formula; case; method; remark; result
tetragonal (P42/nmc) ZrO2 with Lu on 6.25% of the cation sites and compensating vacancies on 1.56% of the O sites; stress-free, one quasi-random Zr30Lu2O63 cell; r2SCAN+rVV10; -; "effective coordination of Lu atoms 7.6; mean bond length at Lu sites 2.282 Å; effective coordination of Zr atoms 6.8; mean bond length at Zr sites 2.158 Å; effective coordination of O atoms 3.5; mean bond length at O sites 2.165 Å"
monoclinic ZrO2 (P21/c) alloyed with Lu and Nb at 12.5% and 12.5% of the metal sites, respectively; fully relaxed Zr24Lu4Nb4O64 supercell, one special quasi-random structure; r2SCAN+rVV10; -; "effective coordination of Lu atoms 6.7; mean bond length at Lu sites 2.217 Å; effective coordination of Zr atoms 6.7; mean bond length at Zr sites 2.141 Å; effective coordination of Nb atoms 6.4; mean bond length at Nb sites 2.042 Å"
Lu/Ta-codoped HfO2 in the antipolar Pbca phase, 6.25 cation% Lu and 6.25 cation% Ta; fully relaxed Hf28Lu2Ta2O64 supercell, one special quasi-random structure; r2SCAN+rVV10; -; "effective coordination of Lu atoms 6.8; mean bond length at Lu sites 2.227 Å; effective coordination of Hf atoms 6.8; mean bond length at Hf sites 2.133 Å; effective coordination of Ta atoms 6.8; mean bond length at Ta sites 2.052 Å"
tetragonal (P42/nmc) Hf0.5Zr0.5O2 with Lu on 12.5% of the cation sites and compensating vacancies on 3.12% of the O sites; stress-free, one quasi-random Hf14Zr14Lu4O62 cell; r2SCAN+rVV10; -; "effective coordination of Lu atoms 7.4; mean bond length at Lu sites 2.279 Å; effective coordination of Hf atoms 6.7; mean bond length at Hf sites 2.138 Å; effective coordination of Zr atoms 6.9; mean bond length at Zr sites 2.160 Å"
tetragonal (P42/nmc) phase of Hf0.5Zr0.5O2 doped with Lu on 6.25% of cation sites, with 1.56% of the O sites vacant for charge compensation; epitaxially strained to the (111) plane of the polar phase at -2% biaxial strain, in its own lowest-energy orientation, single Hf15Zr15Lu2O63 SQS; r2SCAN+rVV10; the tetragonal cell is distorted, and is tetragonal only on average; "effective coordination of Lu atoms 7.5; mean bond length at Lu sites 2.277 Å; effective coordination of Hf atoms 6.6; mean bond length at Hf sites 2.125 Å; effective coordination of Zr atoms 6.7; mean bond length at Zr sites 2.153 Å"
anatase-type TiO2 doped with 1 Ti-site Lu and 1 O-site F per 8 formula units; lowest arrangement found, stress-free, space group Cmm2; r2SCAN+rVV10; not checked against measurements; "Lu-site ECoN 5.8; largest Lu displacement magnitude u_max from ideal positions 0.03 Å; largest O displacement magnitude u_max from ideal positions 0.33 Å; largest F displacement magnitude u_max from ideal positions 0.56 Å"